With AM05, we obtain for half-Heusler MnPdSb (spin-restricted) (remark: doubtful: it includes the strain energy of another functional's geometry) an E − E_FM (FM-initialized reference) of 1896 meV per Mn atom.
With PW91, we obtain for orthorhombic Na5MnO4 (space group Pmn21, no. 31) (opposite spins on successive (001) layers) (remark: doubtful: it includes the strain energy of another functional's geometry) an E − E_FM (FM-initialized reference) of -3.26 meV per Mn atom.
Calculations on tetragonal CaMn2Pb2 (space group I4/mmm, no. 139) (opposite spins on successive (001) layers) with r²SCAN+rVV10 (remark: doubtful: it includes the strain energy of another functional's geometry) yield an E − E_FM (FM-initialized reference) of -9.64 meV per Mn atom.
Calculations on hexagonal SrMnO3 (space group P63/mmc, no. 194) (opposite spins on successive (0001) layers) with DFT-r2SCAN (remark: doubtful: it includes the strain energy of another functional's geometry) yield an E − E_FM (FM-initialized reference) of -168.7 meV per Mn atom.
With DFT-PBEsol, we obtain for Mn2PCl (space group P3m1) (no spin) (remark: doubtful) an E − E_FM (FM-initialized reference) of 81.97 meV per Mn atom.
Calculations on monoclinic Na5MnO5 (space group C2/c, no. 15) (spin-restricted) with PBE+U yield an E − E_FM (FM-initialized reference) of 1657 meV per Mn atom.
Calculations on Mn3GaN (space group Pm-3m) (no spin) with DFT (LDA) (remark: doubtful: it includes the strain energy of another functional's geometry) yield an E − E_FM (FM-initialized reference) of 68.87 meV per Mn atom.
Calculations on calcite-type MnCO3 (opposite spins on successive (10-10) layers) with PBE+U (remark: doubtful: it includes the strain energy of another functional's geometry) yield an E − E_FM (FM-initialized reference) of -4.53 meV per Mn atom.
Calculations on trigonal HgMn3Te4 (space group P-3m1, no. 164) (opposite spins on successive (10-10) layers) with rSCAN (remark: doubtful: it includes the strain energy of another functional's geometry) yield an E − E_FM (FM-initialized reference) of -23.68 meV per Mn atom.
With DFT-r2SCAN, we obtain for titanite-type MnSi2O5 (opposite spins on successive (001) layers) (remark: doubtful: it includes the strain energy of another functional's geometry) an E − E_FM (FM-initialized reference) of -5.74 meV per Mn atom.
Calculations on cubic MnO2 (space group Pa-3, no. 205) (opposite spins on successive (001) layers) with rSCAN (remark: doubtful: it includes the strain energy of another functional's geometry) yield an E − E_FM (FM-initialized reference) of -61.41 meV per Mn atom.
With DFT (LDA), we obtain for cubic Mn2Ta2O7 (space group Fd-3m, no. 227) (spin-restricted) (remark: doubtful: it includes the strain energy of another functional's geometry) an E − E_FM (FM-initialized reference) of 1988 meV per Mn atom.
Calculations on hexagonal BaMnO3 (space group P63mc, no. 186) (spin-restricted) with DFT-PBE (remark: doubtful: it includes the strain energy of another functional's geometry) yield an E − E_FM (FM-initialized reference) of 942.0 meV per Mn atom.
Calculations on tetragonal Mn2As (space group P4/nmm, no. 129) (spin-restricted) with DFT (LDA) (remark: doubtful: it includes the strain energy of another functional's geometry) yield an E − E_FM (FM-initialized reference) of 117.7 meV per Mn atom.
With DFT-PBE, we obtain for tetragonal NaLaMn2O6 (space group P4/mmm, no. 123) (opposite spins on successive (001) layers) (remark: doubtful: it includes the strain energy of another functional's geometry) an E − E_FM (FM-initialized reference) of -105.3 meV per Mn atom.
With DFT-PBE, we obtain for cubic MnPtAs (space group F-43m, no. 216) (opposite spins on successive (111) layers) (remark: doubtful: it includes the strain energy of another functional's geometry) an E − E_FM (FM-initialized reference) of 133.8 meV per Mn atom.
With DFT-PBEsol, we obtain for La2Mn2O3Se2 (space group I4/mmm) (no spin) (remark: doubtful: it includes the strain energy of another functional's geometry) an E − E_FM (FM-initialized reference) of 687.3 meV per Mn atom.
With SCAN, we obtain for hexagonal Mn6AlBSb (space group P-6, no. 174) (opposite spins on successive (0001) layers) (remark: doubtful: it includes the strain energy of another functional's geometry) an E − E_FM (FM-initialized reference) of -3.49 meV per Mn atom.
With DFT-PBE, we obtain for orthorhombic ZrMnSi (space group Pnma, no. 62) (opposite spins on successive (010) layers) (remark: doubtful: it includes the strain energy of another functional's geometry) an E − E_FM (FM-initialized reference) of -17.22 meV per Mn atom.
With DFT-r2SCAN, we obtain for tetragonal ScMn2AlAs (space group I4mm, no. 107) (spin-restricted) (remark: doubtful: it includes the strain energy of another functional's geometry) an E − E_FM (FM-initialized reference) of 862.4 meV per Mn atom.
With LDA+U, we obtain for orthorhombic BaMnF4 (space group Cmc21, no. 36) (spin-restricted) (remark: doubtful: it includes the strain energy of another functional's geometry) an E − E_FM (FM-initialized reference) of 4086 meV per Mn atom.
With DFT-PBE, we obtain for hexagonal ScMn6Sn6 (space group P6/mmm, no. 191) (opposite spins on successive (0001) layers) (remark: doubtful: it includes the strain energy of another functional's geometry) an E − E_FM (FM-initialized reference) of 48.78 meV per Mn atom.
Calculations on tetragonal LaMn2Ge2 (space group I4/mmm, no. 139) (spin-restricted) with DFT-PBE (remark: doubtful: it includes the strain energy of another functional's geometry) yield an E − E_FM (FM-initialized reference) of 372.6 meV per Mn atom.
With DFT-PBE, we obtain for hexagonal InMnO3 (space group P63/mmc, no. 194) (spin-restricted) (remark: doubtful: it includes the strain energy of another functional's geometry) an E − E_FM (FM-initialized reference) of 1473 meV per Mn atom.